We ran r²SCAN+rVV10 on a bilayer of GaSe-type In2SeTe (Se-In-In-Te from the bottom) in AbbA BaaB stacking (sites lettered from the bottom, anions in capitals) and found that its interlayer separation measured between the facing planes of atoms is 3.294 angstrom, its rigid-layer shear (C) mode frequency is 11.3 1/cm and its rigid-layer breathing mode frequency is 21.8 1/cm.

We ran rev-vdW-DF2 on the HfSSe-on-SnS₂ bilayer, AbC AbC stacked, with the HfSSe layer ordered Se-Hf-S upward (sites lettered from the bottom, anions in capitals, strained to a common lattice) (remark: not checked against measurements; sensitive to the choice of valence shells) and found that its interlayer separation measured between the facing planes of atoms is 2.955 angstrom.

We ran LDA on a bilayer of SnSSe (Se-Sn-S from the bottom) on GaSe in AbbA BcA stacking (sites lettered from the bottom, anions in capitals, strained to a common lattice) (remark: not checked against measurements) and found that its interlayer separation measured between the facing planes of atoms is 3.030 angstrom, its dipole potential step (upper vacuum relative to lower vacuum) is -391.8 mV, its rigid-layer shear (C) mode frequency is 15.4 1/cm and its rigid-layer breathing mode frequency is 28.6 1/cm.

We ran LDA on parallel-stacked bilayer MoSi₂N₄ (AbBcBbA BcCaCcB) (under a vertical pressure of 8 GPa, sites lettered from the bottom, anions in capitals) (remark: not checked against measurements) and found that its interlayer separation measured between the facing planes of atoms is 2.541 angstrom, its dipole potential step (upper vacuum relative to lower vacuum) is 387.5 mV, its rigid-layer shear (C) mode frequency is 32.5 1/cm, its rigid-layer breathing mode frequency is 62.3 1/cm and its ΔV (electrostatic potential averaged over atomic sites, top layer − bottom layer) is 377.6 mV.